formula & system & functional & remark & result \\
\hline
P21/c Hf0.5Zr0.5O2 co-doped with 3.12% La and 3.12% Ga on the cation sublattice, charge-compensated by vacancies on 1.56% of O sites & zero external stress, random alloy modelled by one Hf15Zr15LaGaO63 SQS & r2SCAN+rVV10 & - & mean q_B(La) 2.13 e; mean q_B(Hf) 2.72 e; mean q_B(Zr) 2.68 e; mean q_B(Ga) 2.03 e; mean q_B(O) -1.35 e \\
tetragonal P42/nmc phase of Hf0.5Zr0.5O2 with La (3.12% of cation sites) and Al (3.12% of cation sites), charge-balanced by vacancies on 1.56% of the O sublattice & zero external stress, random alloy modelled by one Hf15Zr15LaAlO63 SQS & r2SCAN+rVV10 & the tetragonal cell is distorted, and is tetragonal only on average & mean q_B(La) 2.17 e; mean q_B(Hf) 2.74 e; mean q_B(Zr) 2.69 e; mean q_B(Al) 2.59 e; mean q_B(O) -1.37 e \\
tetragonal (P42/nmc) HfO2:La,F with La at a cation-site fraction of 3.12% and F at an anion-site fraction of 1.56% & zero external stress, random alloy modelled by one Hf31LaO63F SQS & r2SCAN+rVV10 & - & mean q_B(La) 2.15 e; mean q_B(Hf) 2.74 e; mean q_B(O) -1.37 e; mean q_B(F) -0.81 e \\
P42/nmc tetragonal ZrO2 containing 3.12% lanthanum and 3.12% niobium on the metal sites & zero external stress, random alloy modelled by one Zr30LaNbO64 SQS & r2SCAN+rVV10 & - & mean q_B(La) 2.15 e; mean q_B(Zr) 2.70 e; mean q_B(Nb) 2.83 e; mean q_B(O) -1.34 e \\
antipolar orthorhombic (Pbca) HfO2 with La on 3.12% of the cation sites, Sc on 3.12% of the cation sites and compensating vacancies on 1.56% of the O sites & stress-free, one quasi-random Hf30LaScO63 cell & r2SCAN+rVV10 & - & mean q_B(La) 2.12 e; mean q_B(Hf) 2.73 e; mean q_B(Sc) 2.14 e; mean q_B(O) -1.37 e \\
antipolar Pbca HfO2 co-doped with 12.5% La and 6.25% Ce on the cation sublattice and charge-compensated by 3.12% vacancies on the O sublattice & zero external stress, random alloy modelled by one Hf26La4Ce2O62 SQS & r2SCAN+rVV10 & - & mean q_B(La) 2.15 e; mean q_B(Hf) 2.72 e; mean q_B(Ce) 2.40 e; mean q_B(O) -1.36 e \\
polar o-ZrO2 with 12.5% of the cations replaced by La and 3.12% of the O sites left vacant as compensation & film orientation (001), +2% biaxial strain, Zr28La4O62 simulation cell, one quasi-random structure & r2SCAN+rVV10 & the polar phase is strongly distorted & mean q_B(La) 2.16 e; mean q_B(Zr) 2.68 e; mean q_B(O) -1.35 e \\
tetragonal HfO2 (P42/nmc) with cation sites 6.25% occupied by La and O sites 1.56% vacant for compensation and 3.12% vacant uncompensated & zero external stress, random alloy modelled by one Hf30La2O61 SQS & r2SCAN+rVV10 & the tetragonal cell is distorted, and is tetragonal only on average & mean q_B(La) 2.15 e; mean q_B(Hf) 2.65 e; mean q_B(O) -1.37 e \\
polar orthorhombic (Pca21) Hf0.5Zr0.5O2 with La on 6.25% of the cation sites, Ti on 3.12% of the cation sites and compensating vacancies on 1.56% of the O sites & stress-free, one quasi-random Zr15Hf14La2TiO63 cell & r2SCAN+rVV10 & - & mean q_B(La) 2.13 e; mean q_B(Hf) 2.72 e; mean q_B(Zr) 2.69 e; mean q_B(Ti) 2.34 e; mean q_B(O) -1.35 e \\
tetragonal (P42/nmc) ZrO2 with La on 3.12% of the cation sites, Y on 3.12% of the cation sites and compensating vacancies on 1.56% of the O sites & stress-free, one quasi-random Zr30LaYO63 cell & r2SCAN+rVV10 & - & mean q_B(La) 2.14 e; mean q_B(Zr) 2.69 e; mean q_B(Y) 2.27 e; mean q_B(O) -1.35 e \\
P21/c ZrO2 co-doped with 6.25% La and 6.25% Ga on the cation sublattice, charge-compensated by vacancies on 3.12% of O sites & zero external stress, random alloy modelled by one Zr28La2Ga2O62 SQS & r2SCAN+rVV10 & - & mean q_B(La) 2.15 e; mean q_B(Zr) 2.68 e; mean q_B(Ga) 1.99 e; mean q_B(O) -1.34 e \\
lanthanum- and silicon-doped Pca2_1 ZrO2 with the two dopants on 6.25% and 3.12% of the cation sites respectively and 1.56% of the O sites vacant for charge compensation & zero external stress, random alloy modelled by one Zr29La2SiO63 SQS & r2SCAN+rVV10 & - & mean q_B(La) 2.16 e; mean q_B(Zr) 2.69 e; mean q_B(Si) 3.30 e; mean q_B(O) -1.36 e \\
tetragonal (P42/nmc) HfO2 with La on 3.12% of the cation sites and Nb on 3.12% of the cation sites & stress-free, one quasi-random Hf30LaNbO64 cell & r2SCAN+rVV10 & the tetragonal cell is distorted, and is tetragonal only on average & mean q_B(La) 2.15 e; mean q_B(Hf) 2.74 e; mean q_B(Nb) 2.84 e; mean q_B(O) -1.36 e \\
lanthanum-doped monoclinic ZrO2 (P21/c) with a dopant cation fraction of 6.25%, compensating oxygen vacancies at a site fraction of 1.56% and the dopants filling neighboring cation planes one by one along the polar phase's c direction & fully relaxed Zr30La2O63 supercell & r2SCAN+rVV10 & - & mean q_B(La) 2.09 e; mean q_B(Zr) 2.68 e; mean q_B(O) -1.34 e \\